Calculated properties

spinel In2MnO4, (001)-plane biaxial strain: +1.5%, cell clamped out of plane / PBE / mean distance to the nearest neighbour 2.151 Å / shortest distance from In to its first shell of neighbours 2.222 Å / longest distance from In to its first shell of neighbours 2.237 Å